Calculated properties

Sc5In2Al [I4/mmm], (100) surface, 8.9-Å-thick slab
functional: HSE06 hybrid DFT
WF: 3.51 eV

LaZnRhGe2 [I-4m2], (100) surface, 4.2-Å-thick slab
functional: r2SCAN+SOC
WF: 3.62 eV

BaAu2InSn, (100)-cut slab, approximately 9 Å thick, with Ag on the outermost Au sites
functional: r2SCAN meta-GGA
WF: 3.80 eV

hexagonal Ti3Sn, (10-11) surface, 6.9-Å-thick slab
functional: r2SCAN meta-GGA
WF: 3.48 eV

Ru2ZnAl3 [P4/mmm], (101) surface, 11.7-Å-thick slab
functional: DFT (PBEsol)
WF: 4.01 eV

MnBiSe2Br, (001) film, about 13 Å thick, with As for the outermost Bi
functional: DFT (PBEsol)
WF: 4.90 eV

GdAu2In [Fm-3m], (110) surface, 4.9 Å film
functional: MS-PBEl
WF: 3.74 eV

Pd3CuZn [Cmcm], (001) surface, 8.1 Å film
functional: TM
WF: 4.92 eV